Within PET-MAD-S 1.6 (machine-learned potential), ordered Mg0.4Cd0.6Se0.6Te0.4 (R3m, #160) is found to have a formation enthalpy of -0.92 eV/atom. Within PET-MAD-S 1.6 (machine-learned potential), Ti3Al (I4/mmm) is found to have a formation enthalpy of -0.24 eV/atom. In the lab, Ti3Al (P63/mmc) shows a formation enthalpy of -23.5 kcal/mol, or -0.255 eV/atom (298 K). A 2D sheet of silver lead iodide AgPbI3 (Cmc21, #36) (1L nanosheet) was studied in r2SCAN+D3(BJ), where its formation enthalpy equals -0.71 eV/atom. Within r²SCAN, ordered Ga0.6Al0.4As0.5P0.3Sb0.2 (C2, #5) is found to have a formation enthalpy of -0.45 eV/atom.